According to DFT (r2SCAN), Sb3AsTe6 in No. 160 has a net magnetic moment of 0.00 μB per atom. At the DFT (r2SCAN) level, a H interstitial (H_i) in MgCoGe in No. 129 shows a binding energy of one added H atom of -0.56 eV, a volume that one added H atom takes up of 6.7 Å³ and a change of the cell's net moment with one H atom added of 1.48 μB.